Simulation summary

NaAgSc2S4 (No. 12), at 1 GPa by PET-OMat-S (machine-learned potential) -> volume 19.7 Å³ per atom